First-principles data

* diamond (C), pair made of a substitutional Al impurity and a substitutional Mg impurity, charge 0, spin 1/2, about Cs symmetry, nucleus: C with 4 C at 1.51 to 1.55 Å, 1.51 Å from the atom with the most spin, mean of 2 alike: PBEsol on HSE06 geometries isotropic ¹³C hyperfine coupling constant -5.60 MHz, dipolar ¹³C hyperfine coupling constant T (A∥ = a_iso + 2T) 1.02 MHz, Voronoi spin population of the atom 0.004 electrons
* 4H-SiC [P63mc], pair made of C-site B and Si-site Ga, 4H polytype, charge -1, spin 1/2, on the hexagonal site of Si and the quasi-cubic site of C, about Cs symmetry, nucleus: C with 3 Si at 1.85 Å and 1 Ga at 1.98 Å, 3.31 Å from the atom with the most spin: DD-PBE0 on HSE06 geometries isotropic ¹³C hyperfine coupling constant 6.25 MHz, dipolar ¹³C hyperfine coupling constant T (A∥ = a_iso + 2T) 3.94 MHz, Voronoi spin population of the atom 0.035 electrons